crystal, system, method, remark, "effective coordination number in cation layer 1 (counted from the surface, mean of both faces)", "effective coordination number in cation layer 2 (counted from the surface, mean of both faces)", "effective coordination number in cation layer 3 (counted from the surface, mean of both faces)"
isolated slab with 6 metal-atom layers built from bulk P21/c ZrO₂ in the (010) orientation, "exchange of one O for 2 Cl on both faces, 1 per face per 27 Å² cell", r²SCAN+rVV10, not checked against measurements, 6.0, 6.7, 6.7